Calculated properties

[transition-state theory on optB88-vdW//r²SCAN+rVV10] bare W(110), reaction HfCl4 → HfCl3* + Cl* at a full inhibitor layer of FC6H4NH2 (bound by FC6H4NH2 → C6H5NF* + ½ H2; 2.7 per nm²), less one molecule per cell,, 1.48 nm² cell, gas at 10 Pa (remark: not checked against measurements; from a constrained structure, not a true saddle; with estimated vibrations): log10 of the net rate per site in s⁻¹, ignoring competing reactions (150 °C) = 4.2, log10 of the net rate per site in s⁻¹, ignoring competing reactions (250 °C) = 4.1, log10 of the net rate per site in s⁻¹, ignoring competing reactions (350 °C) = 4.1
[transition-state theory on optB88-vdW//r²SCAN+rVV10] clean Cu(111) surface, reaction CoCp(CO)2 → Co(C5H5)(CO)* + CO* (CoCp(CO)2 = dicarbonyl(cyclopentadienyl)cobalt) at a full inhibitor layer of acetylacetone (enol) (bound by Hacac → C5H7O2* + ½ H2; 2.7 per nm²), less one molecule per cell,, in-plane cell area 1.48 nm², pressure of the gas 10 Pa (remark: not checked against measurements; an unconfirmed saddle; the inhibitors move aside, over an unknown barrier; the product can fall back, so it assumes a further step that takes 1 s; with estimated vibrations): log10 of the net rate per site in s⁻¹, ignoring competing reactions (150 °C) = -1.2, log10 of the net rate per site in s⁻¹, ignoring competing reactions (250 °C) = -3.5, log10 of the net rate per site in s⁻¹, ignoring competing reactions (350 °C) = -5.0
[transition-state theory on optB88-vdW//r²SCAN+rVV10] amorphous SiO2 with 4.1 OH/nm², reaction C8H18O3P* + H2 → OctPO3H2 + H* at a full inhibitor layer of octylphosphonic acid (bound by OctPO3H2 + OH* → PC8H18O3* + H2O; 4.1 per nm²), in-plane cell area 1.45 nm², pressure of the gas 10 Pa (remark: r2SCAN+rVV10 missed its lab check on layers' densities and losses; one patch of a glass that a learned potential made; the loss may only thin the layer; the reference surface relaxed to a lower form; the slab has a lower form): log10 of the net rate per site in s⁻¹, ignoring competing reactions (150 °C) = -18.1, log10 of the net rate per site in s⁻¹, ignoring competing reactions (250 °C) = -12.4, log10 of the net rate per site in s⁻¹, ignoring competing reactions (350 °C) = -9.5, log10 of the net rate per site in s⁻¹, ignoring competing reactions (450 °C) = -7.7
[transition-state theory on optB88-vdW//r²SCAN+rVV10] bare CoSi2(111), ending in a Si-Co-Si trilayer, reaction aniline → C6H6N* + H* (by C-H scission), 1.10 nm² cell, gas at 10 Pa (remark: r2SCAN+rVV10 missed its lab check on sticking probabilities; assumes that the H is carried off): log10 of the net rate per site in s⁻¹, ignoring competing reactions (150 °C) = -0.8, log10 of the net rate per site in s⁻¹, ignoring competing reactions (250 °C) = -1.0, log10 of the net rate per site in s⁻¹, ignoring competing reactions (350 °C) = -1.1, log10 of the net rate per site in s⁻¹, ignoring competing reactions (450 °C) = -1.1
[transition-state theory on HSE06-D3(BJ)//r²SCAN+rVV10] amorphous Al2O3 with 7.2 OH/nm², reaction C8H11O3Si* + H* → C8H12O3Si at a full inhibitor layer of trimethoxy(phenyl)silane (bound by SiPh(OMe)3 + H* → SiC8H11O2* + CH4O; 1.8 per nm²), 1.11 nm² surface unit cell (remark: r2SCAN+rVV10 missed its lab check on layers' densities and losses; one patch of a glass that a learned potential made; the slab has a lower form): log10 of the net rate per site in s⁻¹, ignoring competing reactions (150 °C) = -4.2, log10 of the net rate per site in s⁻¹, ignoring competing reactions (250 °C) = 0.6, log10 of the net rate per site in s⁻¹, ignoring competing reactions (350 °C) = 3.8, log10 of the net rate per site in s⁻¹, ignoring competing reactions (450 °C) = 6.1
[transition-state theory on optB88-vdW//r²SCAN+rVV10] aminated monoclinic HfO2(001), with 3.8 bridging NH2 and 3.8 bridging OH per nm², reaction O-H* + MoO2Cl2 → O-MoO2Cl* + HCl at a full inhibitor layer of aniline (bound by aniline + NH2* → C6H6N* + NH3; 3.8 per nm²), less one molecule per cell,, 1.06 nm² cell, gas at 10 Pa (remark: not checked against measurements; from a constrained structure, not a true saddle; the slab has a lower form; the true top may be higher; with estimated vibrations): log10 of the net rate per site in s⁻¹, ignoring competing reactions (250 °C) = 0.2, log10 of the net rate per site in s⁻¹, ignoring competing reactions (400 °C) = 0.0, log10 of the net rate per site in s⁻¹, ignoring competing reactions (550 °C) = -0.1
[transition-state theory on r²SCAN+rVV10] bare TiN(100), reaction GaCl3 → GaCl2* + Cl* at a full inhibitor layer of aniline (bound by aniline → C6H6N* + ½ H2; 4.5 per nm²), less one molecule per cell,, 1.78 nm² cell, gas at 10 Pa (remark: not checked against measurements; from a constrained structure, not a true saddle; no saddle was found; with estimated vibrations): log10 of the net rate per site in s⁻¹, ignoring competing reactions (150 °C) = 4.3, log10 of the net rate per site in s⁻¹, ignoring competing reactions (250 °C) = 4.2, log10 of the net rate per site in s⁻¹, ignoring competing reactions (350 °C) = 4.2
[transition-state theory on optB88-vdW//r²SCAN+rVV10] clean Ru(0001) surface, reaction [C4H10O3Si]* + Ru(tmm)(CO)3 → [C4H10O3Si]Ru(tmm)(CO)2* + CO (Ru(tmm)(CO)3 = tricarbonyl(trimethylenemethane)ruthenium) at a full inhibitor layer of butyltrihydroxysilane (bound by Si(nBu)(OH)3 → SiC4H11O3* + ½ H2; 5.1 per nm²), less one molecule per cell,, in-plane cell area 1.57 nm², pressure of the gas 10 Pa (remark: not checked against measurements; the reference layer relaxed to a lower form; with estimated vibrations): log10 of the net rate per site in s⁻¹, ignoring competing reactions (150 °C) = -22.2, log10 of the net rate per site in s⁻¹, ignoring competing reactions (250 °C) = -18.1, log10 of the net rate per site in s⁻¹, ignoring competing reactions (350 °C) = -15.4